{"formula": "BiTaTe4", "sg": "R-3m", "xc": "DFT-HSE06", "theoretical E_gap [eV]": 0.00}
{"formula": "Ge3Hf3N8", "sg": "R3", "xc": "PBE0@PBE", "theoretical E_gap [eV]": 2.94}
{"formula": "I3NaPb", "sg": "Pm-3m", "xc": "DFT-PBE", "theoretical E_gap [eV]": 1.20}
{"formula": "MoSe4W", "case": "two-dimensional (2D) nanosheet, -1% in-plane biaxial strain", "xc": "PW91", "theoretical E_gap [eV]": 1.50}